1. SrIrO4 (space group C2/c): DFT-r2SCAN elastic constant (C46) -3.2 GPa